Crystal	Space group	System	Theory	Remark	Result
monoclinic hafnium(IV) oxide	-	substitutional Zr on the Hf site adjacent to a native O interstitial, charge -1, spin 1/2, about C1 symmetry, nucleus: O with 2 O at 2.03 to 2.31 Å, 2 Hf at 2.10 to 2.18 Å and 1 Zr at 2.35 Å, part of the defect and with the most spin	PBEsol on HSE06 geometries	this charge is never the stable one	isotropic ¹⁷O hyperfine constant A_iso -36.0 MHz; anisotropic ¹⁷O hyperfine coupling constant b (A∥ = a + 2b) -83.5 MHz; oxygen-17 quadrupole coupling constant (QCC) -7.11 MHz; integrated spin magnetization in the atom's Voronoi volume 0.526 electrons
alpha-aluminum(III) oxide	R3̄c	substitutional C on the Al site adjacent to substitutional Mg on the Al site, charge -1, spin 1/2, about C1 symmetry, nucleus: O with 1 C at 1.41 Å and 3 Al at 1.95 to 2.13 Å, 1.41 Å from the atom with the most spin	r2SCAN on HSE06 geometries	in a test radical the isotropic part was over 25% off the all-electron value	isotropic ¹⁷O hyperfine constant A_iso -40.8 MHz; anisotropic ¹⁷O hyperfine coupling constant b (A∥ = a + 2b) -10.8 MHz
monoclinic zirconium(IV) oxide	P2₁/c	substitutional Ga on the Zr site adjacent to substitutional N on the O site, charge +3, spin 1/2, on the O site with 3 Zr at a mean 2.09 Å, about C1 symmetry, nucleus: O with 1 N at 1.35 Å and 2 Zr at 2.19 to 2.31 Å, 1.35 Å from the atom with the most spin	PBEsol on HSE06 geometries	-	isotropic ¹⁷O hyperfine constant A_iso -6.62 MHz; anisotropic ¹⁷O hyperfine coupling constant b (A∥ = a + 2b) -21.7 MHz; oxygen-17 quadrupole coupling constant (QCC) -11.9 MHz; integrated spin magnetization in the atom's Voronoi volume 0.128 electrons